reaction Mo(CH3C(CH2)(CH3)N)((CH3)3CN)(N(CH3)2)2* → Mo((CH3)3CN)(N(CH3)2)2* + CH3C(CH2)(CH3)N* on Si-terminated Mo5Si3(110) / rev-vdW-DF2 / Mo-N distance in the transition state (breaking bond): 2.93 Å / magnitude of the transition state's imaginary frequency (rigid slab): 150 cm-1 / net Bader charge on the adsorbate in the transition state: -1.90 e / zero-point correction to the forward barrier: -0.07 eV
dissociation step Mo(NH$_3$)Br$_3$(ad) → MoBr$_3$(ad) + NH$_3$(ad) on β-Mo$_2$N(001) with mixed Mo/N termination / rev-vdW-DF2 (remark: the barrier may be far too high, as the path may not begin at the reactant's lowest pose; a reactant or product has no intact minimum; further bonds break past the saddle) / Mo-N distance in the transition state (breaking bond): 2.54 Å / magnitude of the transition state's imaginary frequency (rigid slab): 161 cm-1 / net Bader charge on the adsorbate in the transition state: -0.76 e / zero-point correction to the forward barrier: -0.04 eV